| crystal | case | method | remark | IR intensity per cell with the field normal to the surface [km/mol] |
|---|---|---|---|---|
| α-cristobalite SiO$_2$(101) surface with 4.9 single silanol groups per nm² | band of the Si-O stretch of OH bonded to Hf and Si (one mode per cell) at the reacting site after the step O-HfCl3* + H → O-HfCl2* + HCl (earlier: HfCl4 binds at O-H and loses Cl as HCl), slab model with a cell area of 1.6 nm² | DFT-PBEsol | not checked against measurements; the product may have lower forms; less sure, as it couples to atoms that were held | 40 |